Simulation summary

TiNiGe [#62] by r²SCAN => mean atomic volume 13.7 Å³/atom
AlGe2Te [#164] by r2SCAN+rVV10 => mean atomic volume 26.7 Å³/atom
Pd3SnO8 [#14] by r²SCAN => mean atomic volume 10.9 Å³/atom
ZnCoRhO4 [#74] by r²SCAN => mean atomic volume 10.2 Å³/atom
Cd3InAsS3 [#156] by r2SCAN+rVV10 => mean atomic volume 25.9 Å³/atom
Al5Sb4P [R3m] by r2SCAN+rVV10 => mean atomic volume 27.3 Å³/atom
Ba3LaLu2ScO9 [#107] by r²SCAN => mean atomic volume 16.5 Å³/atom
Ta2Co2InSb [P-4m2] by r2SCAN+rVV10 => mean atomic volume 17.1 Å³/atom